Computed values

We ran r2SCAN+rVV10 on CdI2-type hafnium disulfide and found that its magnetization M is 0.00 μB per atom.
When monoclinic titanium(III) oxide (space group C2/m) is calculated with r2SCAN+rVV10, the magnetization M is 0.00 μB per atom.
We ran r²SCAN on CsHgS (space group I4/mmm) and found that its magnetization M is 0.00 μB per atom.
When spinel zinc gallate (space group Fd3̄m) is calculated with HSE, the magnetization M is 0.00 μB per atom.
We ran r2SCAN+rVV10 on PbBr2 (space group P-62m) and found that its magnetization M is 0.00 μB per atom.
We ran r2SCAN+rVV10 on triclinic Ge₃Br₄Cl₂ (space group P1̄) and found that its magnetization M is 0.00 μB per atom.
We ran r²SCAN on PdAuAl4 (space group P4/mmm) and found that its magnetization M is 0.00 μB per atom.
We ran HSE on cubic LiTl₂YF₆ (space group Fm3̄m) and found that its magnetization M is 0.00 μB per atom.
When orthorhombic PdSnTe (space group Pca2₁) is calculated with r2SCAN+rVV10, the magnetization M is 0.00 μB per atom.
We ran r²SCAN on cubic LuFeNiH₆ (space group F4̄3m) and found that its magnetization M is 0.00 μB per atom.
When rhombohedral molybdenum diboride is calculated with r²SCAN, the magnetization M is 0.00 μB per atom.
We ran r²SCAN on V2O5 (space group Cmm2) and found that its magnetization M is 0.00 μB per atom.
When Ba4PtSe3 (space group R-3m) is calculated with r2SCAN+rVV10, the magnetization M is 0.00 μB per atom.
When AuSb6 (space group R-3) is calculated with r²SCAN, the magnetization M is 0.00 μB per atom.
When orthorhombic lithium aluminum selenide (space group Pna2₁) is calculated with r2SCAN+D4, the magnetization M is 0.00 μB per atom.
When BiSbO3 (space group P21/c) is calculated with r2SCAN+rVV10, the magnetization M is 0.00 μB per atom.
We ran r2SCAN+rVV10 on tetragonal NaTa₂Nb₂O₆ (space group P4/mmm) and found that its magnetization M is 0.00 μB per atom.
We ran r²SCAN on cubic Li₂PtCd (space group F4̄3m) and found that its magnetization M is 0.00 μB per atom.
When ScRuTe (space group F-43m) is calculated with r²SCAN, the magnetization M is 0.00 μB per atom.
We ran r²SCAN on orthorhombic RbLi₂P (space group Pmmn) and found that its magnetization M is 0.00 μB per atom.
When tetragonal CaSc₂P₂ (space group I4/mmm) is calculated with r²SCAN, the magnetization M is 0.00 μB per atom.
When CuScO2 (space group P2/c) is calculated with r²SCAN, the magnetization M is 0.00 μB per atom.
We ran r2SCAN+rVV10 on monoclinic Ti₆C₃O₄ (space group C2/m) and found that its magnetization M is 0.00 μB per atom.
We ran GGA-PBE on cubic Tc₂FeGe (space group Fm3̄m) and found that its magnetization M is 0.00 μB per atom.
When TlLaGeS4 (space group P21) is calculated with r²SCAN, the magnetization M is 0.00 μB per atom.
When orthorhombic Y₂Se₃Br (space group Cmcm) is calculated with rev-vdW-DF2, the magnetization M is 0.00 μB per atom.
When rhombohedral CaSi(BO₃)₂ (space group R3̄) is calculated with HSE, the magnetization M is 0.00 μB per atom.
We ran r2SCAN+rVV10 on hexagonal yttrium bromide (space group P6₃/mcm) and found that its magnetization M is 0.00 μB per atom.
We ran r2SCAN+rVV10 on orthorhombic sodium stannite (space group Pbca) and found that its magnetization M is 0.00 μB per atom.
We ran r2SCAN+rVV10 on monoclinic CaSnTe₂ (space group Pm) and found that its magnetization M is 0.00 μB per atom.
When orthorhombic PdGeSe (space group Pca2₁) is calculated with r2SCAN+rVV10, the magnetization M is 0.00 μB per atom.
We ran r2SCAN+rVV10 on SbI3 (space group C2/m) and found that its magnetization M is 0.00 μB per atom.